| compound | system | functional | remark | result |
|---|---|---|---|---|
| cluster of 2 zinc atoms on a silanized, (101)-oriented α-cristobalite SiO2 substrate with 2.4 trimethylsilyloxy and 2.4 OH groups per square nanometre | most stable structure located, not reacted with the substrate | HSE06+D3(BJ)//r²SCAN+rVV10 | the same calculation in r2SCAN+rVV10 missed its lab check; may include a change of the surface itself; an atom lies within the surface | binding energy per atom relative to free atoms (positive = bound) 0.32 eV |
| Mn5 cluster on Ti(0001) | most stable structure located, not reacted with the substrate | DFT-PBEsol | the same calculation in r2SCAN+rVV10 missed its lab check; a larger cell may hold a lower, longer shape; the program warned about an electronic state; the slab's magnetism may be an artefact | binding energy per atom relative to free atoms (positive = bound) 4.01 eV |
| a 5-atom Bi cluster on bare Ge(100), with buckled dimers (p(2×2)) | lowest form found, unreacted with the surface | r²SCAN+rVV10 | this method missed its lab check | binding energy per atom relative to free atoms (positive = bound) 2.84 eV; energy cost of dividing into two surface-bound clusters with 3 and 2 atoms -0.09 eV |
| a 4-atom Mn cluster on monolayer 1T-PtSe2 | lowest form found, unreacted with the surface | HSE06+D3(BJ)//r²SCAN+rVV10 | the same calculation in r2SCAN+rVV10 missed its lab check; rests on an intact structure that is metastable against reacting with the surface; its magnetic state differs between methods | binding energy per atom relative to free atoms (positive = bound) 1.76 eV; energy cost of dividing into two surface-bound clusters with 2 and 2 atoms 0.25 eV |
| cluster of 6 Sb atoms on adsorbate-free Si(100) in the p(2×2) buckled-dimer reconstruction | most stable structure located, not reacted with the substrate | rev-vdW-DF2 | the same calculation in r2SCAN+rVV10 missed its lab check | binding energy per atom relative to free atoms (positive = bound) 3.59 eV; energy cost of dividing into two surface-bound clusters with 4 and 2 atoms -0.17 eV; energy cost of dividing into two surface-bound clusters with 3 and 3 atoms 1.44 eV |
| 4-atom cobalt cluster on the bare (110) surface of rutile TiO2 | most stable structure located, not reacted with the substrate | HSE06+D3(BJ)//r²SCAN+rVV10 | the same calculation in r2SCAN+rVV10 missed its lab check; another search's cluster is lower in this method; the program warned about an electronic state; depends on the slab's thickness | binding energy per atom relative to free atoms (positive = bound) 2.33 eV |
| a 4-atom Sn cluster on bare GaAs(110) | lowest form found, unreacted with the surface | r²SCAN+rVV10 in VASP | this method missed its lab check; the flat form isn't level | binding energy per atom relative to free atoms (positive = bound) 3.02 eV |